Within hybrid DFT (HSE06), hexagonal La3BeInS7 (space group P6_3, no. 173) is found to have a computed least direct gap of 2.66 eV and a computed band gap with spin-orbit coupling of 2.54 eV.
Within hybrid DFT (HSE06), triclinic Er(ClO4)3·H2O (space group P-1, no. 2) (remark: 4f levels left out) is found to have a computed least direct gap of 7.68 eV.
Within hybrid DFT (HSE06), monoclinic K2TbTmTe4 (space group P2/m, no. 10) (remark: 4f levels left out) is found to have a computed least direct gap of 1.92 eV, a computed band gap with spin-orbit coupling of 1.60 eV and a computed least direct gap with spin-orbit coupling of 1.61 eV.
Within hybrid DFT (HSE06), rhombohedral InGeSe (space group R-3m, no. 166) is found to have a computed least direct gap of 0.75 eV and a computed band gap with spin-orbit coupling of 0.73 eV.
monoclinic Cs3La2CeTe6 (space group C2/m, no. 12) was studied in hybrid DFT (HSE06), where its computed least direct gap equals 2.57 eV.
CsTlTe (space group C2/m) was studied in hybrid DFT (HSE06), where its computed least direct gap equals 1.92 eV, its computed band gap with spin-orbit coupling equals 1.55 eV and its computed least direct gap with spin-orbit coupling equals 1.76 eV.
Within hybrid DFT (HSE06), LiBaNpF8 (space group I-4) is found to have a computed least direct gap of 3.11 eV.
monoclinic K2Cu2ThTe4 (space group C2/m, no. 12) was studied in hybrid DFT (HSE06), where its computed least direct gap equals 0.94 eV, its computed band gap with spin-orbit coupling equals 0.84 eV and its computed least direct gap with spin-orbit coupling equals 0.84 eV.